Calculated properties

α-cristobalite SiO2(101) with 4.9 single silanols per nm², reaction O-SiH2(NEt2)* → O-SiH2(NHEt)* + CH2=CH2 (alkene elimination; following O-H* + SiH2(NEt2)2 → O-SiH2(NEt2)* + HNEt2; the grafted Si is bonded to one O of the surface), 1.63 nm² cell by HSE06-D3(BJ)//r2SCAN+rVV10 (remark: not checked against measurements) => overall reaction energy, products separated 0.91 eV, E_rxn, adsorbed final state, no desorption 0.91 eV, desorption energy E_des (gaseous product) 0.00 eV
CCHCHCCHC(C)O(a) → CCHCHCCHCO(a) + C(a) on the rhodium (211) surface by rev-vdW-DF2 (remark: not checked against measurements) => energy of reaction with all species adsorbed separately -0.74 eV
clean TiN(100) surface, reaction Mo(cht)(CO)3 → MoC10H8O3* (in which its C bonds to the surface's N; Mo(cht)(CO)3 = tricarbonyl(cycloheptatriene)molybdenum), slab cell with a surface area of 1.16 nm² by rev-vdW-DF2//r2SCAN+rVV10 (remark: not checked against measurements) => energy of the adsorbed products relative to the separated reactants -1.20 eV
step in which adsorbed CH2CHCHCHO and adsorbed O react to give adsorbed CH2CHCHCO and adsorbed OH on Ir(211) by RPBE//rev-vdW-DF2 (remark: not checked against measurements) => energy of reaction with all species adsorbed separately 0.18 eV
the reaction cyclo[CCH2CH2CHCHCH2CH2CH]* → cyclo[CCH2CH2CHCHCHCH2CH]* + H* on Al-terminated θ-CuAl2(001) by RPBE//rev-vdW-DF2 (remark: not checked against measurements) => energy of reaction with all species adsorbed separately 0.36 eV
the reaction Mo((CH3)3CN)2Cl2* + O* → Mo(CH3C(CH2)(CH3)N)((CH3)3CN)Cl2* + OH* on Mo(110) by RPBE//rev-vdW-DF2 (remark: this method puts whole depositions too far uphill) => energy of reaction with all species adsorbed separately 1.03 eV
a-Al2O3 with an OH site density of 7.2 sites/nm², reaction O-H* + MoO2Br2 → O-MoO2Br* + HBr, slab cell with a surface area of 1.11 nm² by optB88-vdW//r2SCAN+rVV10 (remark: not checked against measurements; one patch of a glass that a learned potential made; other bonds change too; the slab has a lower form) => energy of the adsorbed products relative to the separated reactants -1.46 eV, reaction energy from the separated reactants to the separated products -0.93 eV, desorption energy E_des of the gas-phase product 0.53 eV
loss of one H atom from adsorbed CH2C to the Cu(111) surface, leaving CHC* and H* by optB88-vdW//rev-vdW-DF2 (remark: not checked against measurements) => energy of reaction with all species adsorbed separately 0.42 eV
Langmuir–Hinshelwood step cyclo[C(C)CHCHCHCH](a) + O(a) → cyclo[C(C)CCHCHCH](a) + OH(a) over Ru(0001) by r2SCAN+rVV10//rev-vdW-DF2 (remark: not checked against measurements) => energy of reaction with all species adsorbed separately 1.03 eV
loss of one H atom from adsorbed CH3CH2CH to the Pt(111) surface, leaving CH3CH2C* and H* by optB88-vdW//rev-vdW-DF2 (remark: not checked against measurements) => energy of reaction with all species adsorbed separately -0.70 eV
organosilicate glass (SiCOH) with 25% of its bridges as Si-CH2-Si (Si32C16O48H32 model), reaction Si-C + H2 → Si-H + H-C of one molecule with one Si-C bond, one bond selected for low E_TS, r = 1.86 Å, θ(Si–C–X) = 99°/107°/132°, nearest neighbors of attacked Si: 1 O and 3 C, of leaving C: 2 H and 2 Si by r2SCAN+rVV10 (remark: this method missed its lab check on reaction energies; the glass is a bond-switching model) => overall reaction energy from the free gas molecule and guest-free glass to the product (negative if downhill) 0.39 eV
bare C54-TiSi2(001), reaction MoO2Cl2 → MoO2Cl* + Cl* at a full inhibitor layer of butanethiol (bound by BuSH → C4H9S* + H*; 5.1 per nm²), less one molecule per cell,, 1.57 nm² cell by rev-vdW-DF2//r2SCAN+rVV10 (remark: not checked against measurements; other bonds change too; the slab has a lower form) => energy of the adsorbed products relative to the separated reactants -2.08 eV
reaction CHC* → CH* + C* on Al/Sc-terminated Al3Sc(111) precovered with 13.8 Al per nm², lateral cell area: 1.16 nm² by rev-vdW-DF2 (remark: not checked against measurements) => energy of reaction with all species adsorbed separately -0.91 eV
H loss from cyclo[C(CH2CH3)(SiH3)CHCHCHCH]* to the surface, giving cyclo[C(CH2CH3)(SiH2)CHCHCHCH]* + H*, on Ni/Si-terminated NiSi(111) by r2SCAN+rVV10//rev-vdW-DF2 (remark: not checked against measurements) => energy of reaction with all species adsorbed separately -0.97 eV
the reaction SiCl3I* → SiCl3* + I* on Si-terminated NbSi2(10-12) by r2SCAN+rVV10//rev-vdW-DF2 (remark: not checked against measurements) => energy of reaction with all species adsorbed separately -1.39 eV
splitting of SiI3CH2CHCH2* into CH2CHCH2* and SiI3* on the NiSi2(111) surface with silicon as the outermost layer by RPBE//rev-vdW-DF2 (remark: not checked against measurements) => energy of reaction with all species adsorbed separately -0.56 eV
the reaction CH3C(CH)CH* → CH3CCH* + CH* on Al/Ni-terminated NiAl(110) by r2SCAN+rVV10//rev-vdW-DF2 (remark: not checked against measurements) => energy of reaction with all species adsorbed separately 0.09 eV
clean Si(001)-2×1 whose outermost atomic layer is P, reaction 2 P (top layer) → P2(g) + a dimer vacancy (desorption of a group V dimer) at the two atoms of one dimer (bare P and bare P), lateral cell area of 2.36 nm² by HSE06-D3(BJ)//r2SCAN+rVV10 (remark: not checked against measurements; for the first to leave a perfect terrace) => overall reaction energy, products separated 6.10 eV
m-HfO2(-111) surface with mixed hydroxylation, 2.3 bridging and 2.3 terminal OH per nm², reaction O-H* + WF6 → O-WF5* + HF (first ligand exchange), lateral cell area of 1.31 nm² by RPBE//r2SCAN+rVV10 (remark: not checked against measurements) => energy of reaction from isolated reactants to isolated products, at the best site identified -0.74 eV
cleavage of hydrogen from surface-bound H2O, with OH and H both staying adsorbed, on Al3Ti(110) terminated by aluminum by r2SCAN+rVV10//rev-vdW-DF2 (remark: not checked against measurements) => energy of reaction with all species adsorbed separately -0.95 eV
clean (110) surface of tungsten, reaction MoCl5 → MoCl4* + Cl* at a full inhibitor layer of isopropanol (bound by iPrOH → C3H7O* + ½ H2; 4.0 per nm²), less one molecule per cell,, slab cell with a surface area of 1.48 nm² by rev-vdW-DF2//r2SCAN+rVV10 (remark: not checked against measurements; its electronic state is in doubt; other bonds change too; the inhibitors move aside, over an unknown barrier) => energy of the adsorbed products relative to the separated reactants -5.35 eV
reaction dmap* → CH3N(CH3)CH2C(CH3)O* + H* on Ni(111), dmap: 1-dimethylamino-2-propoxide by optB88-vdW//rev-vdW-DF2 (remark: not checked against measurements) => energy of reaction with all species adsorbed separately 0.25 eV
otherwise clean Si(001)-(2×1) with a Ge top layer, reaction SiCl3* → SiCl2* + Cl* (decomposition of an adsorbed fragment; the group's Cl moves to a surface Ge atom that is two bonds from its site, and its Si atom bonds to a surface Ge atom that is two bonds from its site) at the two atoms of one dimer (Ge-SiCl3 and Ge-Cl), lateral cell area of 2.36 nm² by r2SCAN+rVV10 (remark: not checked against measurements; a state with two lone dangling bonds may have a lower, spin-polarized form) => energy change of the reaction 0.27 eV
CH2OH_ad → CHOH_ad + H_ad on δ-Ni2Si (100) (Ni-terminated, axes b < a < c) by RPBE//rev-vdW-DF2 (remark: not checked against measurements) => energy of reaction with all species adsorbed separately 0.24 eV
reaction SiC* → C* + Si* on Si-terminated tetragonal MoSi2(112) by r2SCAN+rVV10//rev-vdW-DF2 (remark: not checked against measurements; the surface itself rearranges) => energy of reaction with all species adsorbed separately 0.82 eV
reaction Ru(cyclo[CH2CHCHCHCHCH])* → Ru* + cyclo[CH2CHCHCHCHCH]* on Ru/Si-terminated CsCl-type RuSi(110) by rev-vdW-DF2 (remark: this method puts whole depositions too far uphill) => energy of reaction with all species adsorbed separately 1.10 eV
SiI3CH3* → SiI2CH3* + I* on Si-terminated TiSi(210) (b < c < a) by r2SCAN+rVV10//rev-vdW-DF2 (remark: not checked against measurements; an adsorbate has partly split) => energy of reaction with all species adsorbed separately -0.84 eV
F-terminated Si(110) (one F per surface Si atom), etch step (*Si)SiF3 → *SiF + SiF2(g) (SiF2 leaving; once the site has reacted with 2 F2), 1.25 nm² slab model by rev-vdW-DF2//r2SCAN+rVV10 (remark: r2SCAN+rVV10 missed its lab check on desorption; may include the relief of strain in an etched pit) => ΔE for the reaction giving separated products 0.78 eV, desorption energy E_des of the volatile product 0.13 eV
a-TiO2 with an OH site density of 4.1 sites/nm², reaction O-H* + Ru(EtCp)2 → O-Ru(EtCp)* + EtCpH (Ru(EtCp)2 = bis(ethylcyclopentadienyl)ruthenium) at a full inhibitor layer of 3-hexyne (bound by hexyne + H* → C6H11*; 2.7 per nm²), slab cell with a surface area of 1.46 nm² by r2SCAN+rVV10 (remark: not checked against measurements; one patch of a glass that a learned potential made; the separated products may be too high) => reaction energy from the separated reactants to the separated products 2.12 eV
Ge(001)-2×1, otherwise covered with H, at −3.0% in-plane strain, reaction Cl* + H* → HCl(g) (recombinative desorption) at neighbouring atoms of two dimers in one row (Ge-Cl and Ge-H), lateral cell area of 2.41 nm² by HSE06-D3(BJ)//r2SCAN+rVV10 with a ωB97M-V cluster correction (remark: not checked against measurements) => overall reaction energy, products separated 2.44 eV, E_rxn, adsorbed final state, no desorption 2.05 eV, desorption energy E_des (gaseous product) 0.39 eV
the reaction AlH2(N(CH3)3)* → AlH2* + N(CH3)3* on Al-terminated γ-TiAl(110) by r2SCAN+rVV10//rev-vdW-DF2 (remark: this method puts whole depositions too far uphill; the slab's lower magnetic state isn't used) => energy of reaction with all species adsorbed separately 0.14 eV
O-loss step CH3CCHC(CH2)O* → CH3CCHCCH2* + O* on the ScSi(010) slab (Sc/Si-terminated, bulk cell edges c < a < b) by RPBE//rev-vdW-DF2 (remark: not checked against measurements; the program warned about an electronic state) => energy of reaction with all species adsorbed separately -0.23 eV